DFT results

We ran DFT (r2SCAN) on Cu_Pt in IrPtGe (F4̄3m) (substituted fraction x = 1/8) and found that its cell length a is 5.758 Å, its mean distance between the dopant and its 4 nearest neighbours is 2.481 Å and its ΔV/V (per-atom volumes) is -0.573 %. When the (112̄0) surface of Mg₄IrPtSi₂ (P6̄m2) (4.2 Å thin film) is calculated with DFT (r2SCAN), the density of states N(E) averaged over approximately EF ± 0.2 eV is 0.527 states/eV per atom. We ran DFT-PBEsol on Cs₃K₃Te₂SSe₃ (R3) and found that its transverse elastic wave velocity in the polycrystal is 1.383 km/s and its ΘD (elastic) is 134.1 K. We ran HSE12s on the (100) surface of VSiSb (P4/nmm) (3.5 Å thin film) (remark: doubtful: it includes the strain energy of another functional's geometry) and found that its specific surface energy is 0.98 J m-2. We ran SOGGA on a (110)-oriented film of MgZrZn₂ (approximately 12 Å thick, with Hf on the outermost Mg sites) and found that its vacuum work function is 4.22 eV. We ran PET-OMat-S (machine-learned potential) on Co₂Rh₃PtNi₂ (Cm) and found that its arithmetic mean of the Voigt and Reuss shear moduli is 99.00 GPa, its E_VRH is 241.7 GPa, its maximum phonon frequency at Γ (simulation cell) is 260.0 cm-1, its mixing enthalpy with respect to Cm Co₅PtNi₂ and Cm Rh₅PtNi₂ is 12.28 meV per atom, its ν_VRH is 0.221 and its longitudinal sound velocity vl (polycrystalline) is 4.795 km/s. When a neutral Ge vacancy (4-fold site) in Ca2Cu4PtGe3 (P-4m2) (30-atom cell) is calculated with DFT (r2SCAN), the density of states N(E) averaged over approximately EF ± 0.4 eV is 0.388 states/eV per atom. When Cd_Ga in GaAl₃N₃P (Pm) (substituted fraction x = 1/4) is calculated with DFT (r2SCAN), the cell length a is 5.455 Å, the b-axis lattice constant is 3.249 Å, the unit cell dimension c is 5.807 Å, the mean distance between the dopant and its 4 nearest neighbours is 2.267 Å and the ΔV/V (per-atom volumes) is 1.472 %. When V_Zr× in CaZr₂Zn₆ (P6/mmm) (supercell size: 27 atoms) is calculated with DFT (LDA), the density of states N(E) averaged over approximately EF ± 0.4 eV is 0.703 states/eV per atom. When the (100) surface of RbBa₂TaO₅ (Immm) (8.1 Å thin film) is calculated with DFT (r2SCAN), the specific surface energy is 0.66 J m-2. We ran DFT-PBEsol on the (100) surface of TiRu₄Ge₃ (I4/mmm) (8.5 Å thin film) (remark: doubtful) and found that its density of states N(E) averaged over approximately EF ± 0.2 eV is 0.594 states/eV per atom. When Li_Mg (site 2 of 3) in ordered BaMg₂In₀.₅Ga₁.₅ (P4̄m2) (substituted fraction x = 1/16) is calculated with DFT-PBEsol, the density of states N(E) averaged over approximately EF ± 0.4 eV is 0.664 states/eV per atom. When ScIn₂AlO₆ (R3) is calculated with DFT-PBEsol, the computed widest gap in the density of states around EF is 2.872 eV and the computed HOMO-LUMO energy gap ΔEHL is 2.872 eV. When the (100) surface of CoAg₃Cu₂ (C2/m) (4.1 Å thin film) is calculated with hybrid DFT (HSE06), the computed energy band gap is 0.00 eV. We ran DFT-PBEsol on the (010) surface of CuIn₂Se₃Cl (Cm) (8.2 Å thin film) and found that its specific surface energy is 0.44 J m-2. We ran HSE12s on a neutral F vacancy in Rb2TcF6 (P-3m1) (27-atom cell) (remark: doubtful: the average over energy may be far from the value at the Fermi level itself, and can even change the other way) and found that its density of states N(E) averaged over approximately EF ± 0.4 eV is 0.381 states/eV per atom.